1. tetragonal Fe6 Pd1 (No. 139): DFT (r2SCAN) mean atomic volume 12 Å^3/atom
2. orthorhombic F1 Ir2 O3 (No. 38): DFT (r2SCAN) ΔH$_{f}$ -0.9 eV/atom
3. Cu2Hg2SiSe5 (P-4): r2SCAN+rVV10 density 6.76 g/cm3, energy relative to the most stable decomposition products 10 meV atom⁻¹, cohesive energy 3.12 eV/atom, DOS(E$_{F}$) 0.01 per eV per atom
4. monoclinic O7 P1 Tm1 W1 (No. 14): r2SCAN+rVV10 ΔH$_{f}$ -2.9 eV/atom
5. tetragonal O6 Si1 Ti2 (No. 82): r2SCAN+rVV10 ΔH$_{f}$ -3.2 eV/atom
6. orthorhombic In1 N2 Y1 (No. 33): DFT (r2SCAN) mean atomic volume 17 Å^3/atom
7. hexagonal Ag1 Nb1 S2 (No. 194), spin-restricted: r2SCAN+rVV10 mean atomic volume 19 Å^3/atom
8. tetragonal As1 Ba1 Cu1 Mn1 Te1(103) surface (No. 129): r2SCAN+rVV10 ionisation energy 3.5 eV
9. orthorhombic Au1 O6 Sb1 Zn2 (No. 73): r2SCAN+rVV10 calculated minimum direct band gap 1.94 eV
10. NaFe5O8 (Cm): r2SCAN+U largest atom-resolved magnetic moment 3.93 Bohr magnetons, volume magnetization μ$_{0M}$ 0.00 T, E(lowest non-FM order) − E(FM) -214 meV per magnetic atom
11. MgSc2WTe6 (P1): r2SCAN+rVV10 magnetic moment 0.0 μB/atom
12. cubic Be1 Cs1 F1 O4 S1 (No. 198): HSEsol calculated electronic band gap 8.3 eV